GGA-PBE predicts that MgTl2C2 in P-3m1 has a density of electronic states g(E) within roughly 0.2 eV on either side of the Fermi level of 0.377 states/eV per atom.

GGA-PBE predicts that rhombohedral PbS₂Zn in R3̄m has a volume of 21.4 A^3/atom.